Formula & Space group & System & Method & Energy relative to the unstrained cell [meV/atom] & Mean in-plane stress, positive in tension [GPa] \\
\hline
Pb₆S₃SeTe₂ & C2/m & -1% biaxial strain in the (100) plane & PET-OMAD-S (machine-learned potential) & 1.576 & -0.898 \\
ordered Hf₀.₅Zr₀.₅O₂ & P4̄m2 & -3% biaxial strain in the (001) plane, other dimensions held & RPBE & 38.54 & -18.30 \\